Calculations on HfV3Ga2N2 (P3m1) with PBEsol yield a minimum optical phonon frequency ω_min at the Γ point (imaginary modes negative) of 84.28 cm^-1, a basal-plane resistivity due to electron-phonon scattering at 300 K of 36.89 μΩ-cm, a c-axis resistivity due to electron-phonon scattering at 300 K of 230.4 μΩ-cm, an electron-phonon interaction constant lambda of 0.594 and an electron mean free path λ (300 K) of 2.608 nm.